DFT results

r2SCAN+D4 run on Sb4Se2S in R-3m, (11-23) surface (remark: perhaps lowered by a distortion) finished: surface energy = 0.5 J/m2
r²SCAN run on Al3ZnLa (112) surface in I4mm finished: surface energy = 1.0 J/m2
r2SCAN+rVV10 run on corundum-type In2S3 (0001) surface finished: surface energy = 0.4 J/m2
r²SCAN run on FeBa2O4 (010) surface in P2_1/c finished: surface energy = 0.7 J/m2
r2SCAN+rVV10 run on CdAs2 (211) surface in I4_122 (remark: may be polar) finished: surface energy = 0.8 J/m2
r²SCAN run on Pb3Au4 (131) surface in Cmcm finished: surface energy = 0.6 J/m2
r²SCAN run on TaRu2 in Pnma, (010) surface finished: surface energy = 3.0 J/m2
r²SCAN run on InNi3Ge2 (20-21) surface in P6/mmm, without spin polarization finished: surface energy = 1.3 J/m2
r²SCAN run on ScKTe2 (10-14) surface in R-3m finished: surface energy = 0.3 J/m2
r²SCAN run on V2ReC in P63/mmc, (10-11) surface finished: surface energy = 2.9 J/m2
r²SCAN run on cubic Pd3Np (110) surface finished: surface energy = 1.6 J/m2
r²SCAN run on Cr4GaAgS8 (311) surface in F-43m finished: surface energy = 0.7 J/m2
r²SCAN run on Mn3LuB2 (10-10) surface in P6/mmm finished: surface energy = 2.2 J/m2
r2SCAN+rVV10 run on Sn2ZrSe4 (120) surface in Pbam finished: surface energy = 0.2 J/m2
r2SCAN+rVV10 run on SnZnTl2Te4 (110) surface in I-42m (remark: may be polar) finished: surface energy = 0.6 J/m2
r2SCAN+rVV10 run on SrCl2·6H2O (11-21) surface in P321 finished: surface energy = 0.3 J/m2
r²SCAN run on Cu2BaSiS4 (010) surface in I222 finished: surface energy = 0.3 J/m2
r2SCAN+D4 run on Cu2Y2Se (01-15) surface in R-3m finished: surface energy = 1.1 J/m2
r²SCAN run on AlB2-type HfB2 (10-11) surface in P6/mmm finished: surface energy = 3.0 J/m2
r²SCAN run on CuAlTeS in Cc, (11-1) surface finished: surface energy = 0.5 J/m2
r²SCAN run on MnTb7I12 (10-10) surface in R-3 finished: surface energy = 0.2 J/m2
r²SCAN run on In4SnS4 in Pa-3, (110) surface (remark: perhaps lowered by a distortion) finished: surface energy = 0.7 J/m2
r2SCAN+rVV10 run on ordered Sn0.5Si0.5Te (001) surface in Pm (remark: may be polar) finished: surface energy = 0.3 J/m2
r²SCAN run on Sr3Ga3Ge2TaO14 (11-21) surface in P321 finished: surface energy = 1.1 J/m2
r²SCAN run on In4NiLa (010) surface in Cmcm, without spin polarization finished: surface energy = 0.9 J/m2
r²SCAN run on ordered Mg0.25Zn0.75O (010) surface in Pmn2_1 finished: surface energy = 1.1 J/m2
r²SCAN run on Bi2Ca2Se5 (0001) surface in P-3m1 finished: surface energy = 0.0 J/m2
r2SCAN+rVV10 run on Sn2LiTe3 (01-13) surface in P-3m1 finished: surface energy = 0.4 J/m2
r2SCAN+rVV10 run on SnZnAg2S4 (112) surface in I-42m finished: surface energy = 0.6 J/m2
r2SCAN+rVV10 run on Au4Ca3 (01-12) surface in R-3 finished: surface energy = 0.9 J/m2
r²SCAN run on Ti3CrTe6 (11-20) surface in R-3 finished: surface energy = 0.4 J/m2
r²SCAN run on TaB in Cmcm, (111) surface finished: surface energy = 3.3 J/m2